First-principles data

orthorhombic TiSi (001)/cubic ZnS (110) interface | r2SCAN+rVV10 (remark: this method failed a lab check: work of separation) | work of separation W_sep 1.02 J m⁻²
orthorhombic LaOS (110) covered by rock-salt MgO (100), lattice match 2 | r2SCAN+rVV10 with HSE06 band edges | valence band offset of MgO with respect to LaOS -2.72 eV | conduction band offset of MgO with respect to LaOS 1.46 eV
cubic MnS (100) covered by cubic SrO (100) | r2SCAN+rVV10 with HSE06 band edges | valence band offset of SrO with respect to MnS -2.46 eV | conduction band offset of SrO with respect to MnS -0.503 eV
Mo (110) bonded to thortveitite-type Sc₂Si₂O₇ (111) | r2SCAN+rVV10 | interfacial separation 1.52 Å
orthorhombic SrSi₆N₈ (100)/rhombohedral Fe₂O₃ (101̄1) interface | r2SCAN+rVV10 | work of separation W_sep 2.68 J m⁻² | smallest cross-interface atomic separation 1.66 Å | interface dipole 0.902 eV
Fm-3m NaCl(110) on F-43m BP(110) | r2SCAN+rVV10 | work of separation W_sep 0.275 J m⁻² | smallest cross-interface atomic separation 1.98 Å | interface dipole -2.12 eV
Na2HfMn2As2O2 (I4/mmm) | r²SCAN | volume 16.3 A^3/atom
cubic SrS (100)/tetragonal PtS (001) interface, lattice match 2 | r2SCAN+rVV10 | work of separation W_sep 0.339 J m⁻² | smallest cross-interface atomic separation 3.12 Å | interface dipole -0.761 eV
orthorhombic SiSe₂ (110)/tetragonal MgAs₄ (101) interface | r2SCAN+rVV10 | work of separation W_sep 0.270 J m⁻² | smallest cross-interface atomic separation 2.74 Å | interface dipole -0.414 eV
fluorite CaF₂ (110)/cubic Si (110) interface, lattice match 4 | r2SCAN+rVV10 | work of separation W_sep 0.645 J m⁻² | smallest cross-interface atomic separation 1.72 Å | interface dipole -2.79 eV
TlSrInO₄ (P2₁/m, no. 11) | r²SCAN | incompressibility 132 GPa
cubic AlP (110) covered by orthorhombic MgGeN₂ (010) | r2SCAN+rVV10 with HSE06 band edges | valence band offset of MgGeN₂ with respect to AlP -0.954 eV | conduction band offset of MgGeN₂ with respect to AlP 0.946 eV